First-principles data

Within hybrid DFT (HSE06), hafnium replacing beryllium (Hf_Be) in wurtzite beryllium oxide (in the q = +2 charge state) (remark: rough, as a distortion around the defect is nearly unstable) is found to have a smallest eigenvalue of the on-site force-constant matrix of Hf of 33.2 eV/Å², an intermediate principal value of the onsite force-constant tensor Φii of the hafnium atom of 44.9 eV/Å² and a largest eigenvalue of the on-site force-constant matrix of Hf of 44.9 eV/Å². Within DFT (PBEsol), Hf on C's site in 3C-SiC (F-43m) (charge +2, Hf relaxed off the site, like an interstitial beside a vacancy) (remark: from a small supercell, whose images affect the defect strongly) is found to have a smallest eigenvalue of the on-site force-constant matrix of Hf of 25.9 eV/Å², an intermediate principal value of the onsite force-constant tensor Φii of the hafnium atom of 37.1 eV/Å² and a largest eigenvalue of the on-site force-constant matrix of Hf of 37.1 eV/Å².